Calculated properties

r²SCAN run on Si in Fd-3m, interstitial H at the 90° Shockley partial, Burgers vector 1/6⟨112⟩, line along ⟨110⟩, glide plane (111), core structure: glide set, with the single-period reconstruction, one defect per 15.4 Å of line (remark: this method missed its lab check; the clean core has a lower form, which was corrected for) finished: binding energy to the dislocation (positive if they attract, Fermi level 0.08 eV above the valence band) = 0.47 eV, binding energy to the dislocation (positive if they attract, Fermi level 0.59 eV above the valence band) = 0.98 eV